Simulation summary

| Crystal | Symmetry | Case | Functional | Remark | Result |
|---|---|---|---|---|---|
| geversite (platinum diantimonide) | - | neutral Sb monovacancy, 24 atoms/cell | rev-vdW-DF2 | - | density of states within about 0.4 eV of the Fermi level 0.280 states/eV per atom |
| MnCo2O6 | C2/m | sheet, 2 layers | PBE+D3(BJ) | - | work function 7.71 eV |
| CoNiSi4(100) surface | C2/m, monoclinic | 12.3-Å-thick slab | r2SCAN+rVV10 | - | density of states within about 0.2 eV of the Fermi level 0.239 states/eV per atom |
| Au5CuSn6(10-10) surface | P-3m1, trigonal | 7.6-Å-thick slab | optB88-vdW | doubtful | density of states within about 0.2 eV of the Fermi level 0.591 states/eV per atom |
| Hf5C2N3 | I4/mmm | (110) surface, 6.8 Å film | DFT (PBE) | doubtful: it includes the strain energy of another functional's geometry | surface energy 1.69 J/m2 |
| Li2PdO2 | Immm, orthorhombic | N incorporated on the O sublattice, x_N = 4.17% | DFT (LDA) | - | net spin moment of the cell 0.998 μB; largest spin moment on one atom 0.326 μB |
| HfTiGeSi3(100) surface | C2, monoclinic | 4.3-Å-thick slab | DFT (r2SCAN) | - | work function 4.13 eV |
| PbSnTe2 | R-3m, rhombohedral | - | hybrid DFT (HSE06) | - | calculated smallest direct gap 0.591 eV |